Calculated properties

r2SCAN, of the electrons alone run on silver tantalum tungsten oxide (AgTaWO6) (Imm2) finished: refractive index = 2.221, birefringence = 0.077
DFT-HSE06 run on LiIn2SbO6 (Pmn21) finished: calculated least direct gap = 3.68 eV
DFT-PBE run on Li-Ba-Bi compound LiBa2Bi3 (I4mm) finished: formation energy = -0.7 eV per atom
DFT-r2SCAN run on UB2O6 (C2) finished: electronic permittivity = 3.20
DFT-r2SCAN run on Ca-In-Al compound CaInAl (P63mc) finished: formation energy = -0.5 eV per atom
DFT-r2SCAN run on NH4GaBr2 (P1) finished: density = 3.04 g/cm³, energy above competing phases = 42 meV/atom, cohesive energy = 3.01 eV/atom
DFT-r2SCAN run on CaPdCd2 (Pnma) finished: density = 6.90 g/cm³, energy above competing phases = -15 meV/atom, cohesive energy = 2.61 eV/atom, states at Fermi level = 0.48 per eV per atom
r2SCAN+rVV10 run on beryllium boride (Be4B) (P4/mcc) finished: magnetic moment = 0.0 μB per atom
DFT-r2SCAN run on lead bismuth tantalum oxide (PbBi2Ta2O9) (Fmm2) finished: density = 9.51 g/cm³, energy above competing phases = 10 meV/atom, cohesive energy = 5.75 eV/atom
r2SCAN+rVV10 run on sodium gallium selenide (NaGaSe2) (I-42d) finished: calculated band gap = 2.4 eV
r2SCAN+U run on Li3MnOF3 (P4/nmm) finished: formation energy = -2.8 eV per atom
Boltzmann equation in r2SCAN run on yttrium magnesium zinc nitride (YMg2ZnN3) (P63/mmc), temperature: 300 finished: mean lattice thermal conductivity in r2SCAN at 300 K = 12.7 W/(m K), lattice thermal conductivity in its worst direction at 300 K by the Boltzmann equation in r2SCAN = 8.18 W/(m K), ratio of the best direction's lattice thermal conductivity to the worst's at 300 K by the Boltzmann equation in r2SCAN = 1.82, mean width of the phonons, as a share of their frequency, at 300 K by the Boltzmann equation in r2SCAN = 1.4 %, share of the lattice thermal conductivity that is tunnelling between modes at 300 K by the Boltzmann equation in r2SCAN = 2 %
phonons alone in PBEsol, at 300 K, with spin-orbit coupling run on AuCdSn (F-43m) finished: phonon-limited resistivity at 300 K, with spin-orbit coupling = 8.54 μΩ cm, mean free path of electrons at 300 K, with spin-orbit coupling = 16.1 nm
r2SCAN with independent particles and r2SCAN's gap run on sodium arsenide (Na3As) (P63/mmc) finished: electronic permittivity by independent particles = 7.59, spread of the onset of absorption between polarisations = 0.22 eV
PBEsol, quasi-harmonic to first order run on Ac3Po4 (I-43d) finished: mean linear thermal expansion at 300 K by PBEsol = 16.0 10⁻⁶/K, mean linear thermal expansion from 300 to 1000 K by PBEsol = 16.3 10⁻⁶/K, mean Grüneisen parameter at 300 K by PBEsol = 2.04, thermal pressure coefficient at 300 K by PBEsol = 2.34 MPa/K
r2SCAN+rVV10 run on gallium sulfide (Ga2S3) (R3m) finished: density = 3.91 g/cm³, energy above competing phases = 58 meV/atom, cohesive energy = 3.82 eV/atom; vs experimental value: Ga2S3 (Cc): cohesive energy 3.92 eV per atom (heats of formation); Ga2S3 (β): density 3.63 g/cm³ (300 K)